Computed values

BaGa2As2 (P21/c); G0W0 with spin-orbit coupling; calculated band gap: 1.9 eV
CaCu2O4 (I41/a); DD-r2SCANH with spin-orbit coupling; calculated band gap: 2.1 eV
YAlN₂ (Pna2₁, #33); DD-r2SCANH with spin-orbit coupling; calculated band gap: 4.0 eV
Cu₃SiSe₄ (I4̄2m, #121); HSE06+D3; calculated band gap: 0.0 eV
Y₁₆Zr₁₅SiO₅₆ (R3̄m, #166); r²SCAN; calculated band gap: 3.2 eV
aluminium monoselenide (R3m, #160); DD-RSH-CAM with spin-orbit coupling; calculated band gap: 2.5 eV
Ba₈Sr₈Ti₁₅SnO₄₈ (Imm2, #44); r2SCANh; calculated band gap: 3.1 eV
Cu₂Ga₂Te₃S (C2, #5); r2SCAN+rVV10; calculated band gap: 0.8 eV
NaYOsH₆ (F4̄3m, #216); HSE06; calculated band gap: 4.1 eV
Na₅Hf₂F₁₃ (C2/m, #12); r²SCAN; calculated band gap: 7.6 eV
KNa5P2 (Immm), start: r²SCAN; GW (G₀W₀@r2SCAN); calculated band gap: 0.7 eV
Sc₂MoO₆ (P4₂/mnm, #136); r²SCAN; calculated band gap: 2.1 eV
Al₆Ge₅ (R3̄c, #167), start: r²SCAN; GW (G₀W₀@r2SCAN); calculated band gap: 0.9 eV
CaPbTe₂ (P4/mmm, #123); HSE06; calculated band gap: 1.4 eV
Si₅₃C (F4̄3m, #216); HSE06; calculated band gap: 0.9 eV
strontium pentafluoroaluminate (P2₁/c, #14); HSE06; calculated band gap: 9.8 eV